Computed values

DFT (PBEsol) run on strontium platinum nickel oxide Sr2PtNiO6 (R-3), La-on-Sr substitution, 1-in-6 replacement (remark: doubtful) finished: energy of substitution = -3.0 eV
DFT (PBEsol) run on intermetallic NaBaHgBi (F-43m), (110) surface plane, 11.3 Å thick finished: VBM depth below vacuum = 3.2 eV
DFT (PBEsol) run on Cu2MnGeSe4 (I-42m), Ag substituting for Cu, 1 in 8 finished: energy of substitution = 0.3 eV
DFT (r2SCAN) run on rhombohedral Ni3C finished: unit-cell parameter a = 4.550 Å, unit-cell parameter c = 12.83 Å [expt.: a = 4.583, c = 12.99 Å (trigonal)]
DFT (PBEsol) run on MgBePbGeP4 (I-4) finished: V/N = 21 A^3/atom
DFT (r2SCAN) run on Hf2Ru6C (Fm-3m) finished: density of electronic states g(E) within roughly 0.4 eV on either side of the Fermi level = 0.923 states/eV per atom
hybrid DFT (HSE06) run on K2SCl4Br2 (I4/m) finished: ΔH_f = -0.9 eV per atom
hybrid DFT (HSE06) run on MgLuAlO4 (R3m), (11-20) surface, 5.0 Å film finished: electron affinity = 1.7 eV
r2SCAN+D3(BJ) run on SrPt2GaGe (P4/nmm) finished: ΔH_f = -0.9 eV per atom
hybrid DFT (HSE06) run on intermetallic MnFeAl2 (I-4m2), (100) surface plane, 7.2 Å thick finished: magnetization M = 1.5 μB/atom
vdW-DF2 run on lithium palladium bromide Li2PdBr6 (P-31m), free-standing 2D crystal, 1-layer-thick film finished: electron affinity = 6.4 eV
DFT (PBEsol) run on intermetallic Ni2Cu2Al3 (R3m), (11-20) surface plane, 5.4 Å thick finished: surface formation energy = 1.6 J m⁻²
hybrid DFT (HSE06) run on intermetallic Ti2CrRh (P4/mmm), (110) surface plane, 4.2 Å thick finished: density of electronic states g(E) within roughly 0.2 eV on either side of the Fermi level = 0.869 states/eV per atom
hybrid DFT (HSE06) run on ZrNH (F-43m), (110) surface, 3.5 Å film finished: calculated band-gap energy = 3.4 eV
DFT (r2SCAN) run on yttrium scandium indium nitride Y3Sc2InN6 (P4mm) finished: unit-cell parameter a = 3.364 Å, unit-cell parameter c = 14.14 Å
hybrid DFT (HSE06) run on In6P3As2Sb (P1), neutral Sb antisite on the P site (site 3 of 3), supercell size: 36 atoms finished: calculated widest DOS gap near the Fermi level E_F = 0.725 eV, calculated ε(lowest unoccupied) − ε(highest occupied) = 0.725 eV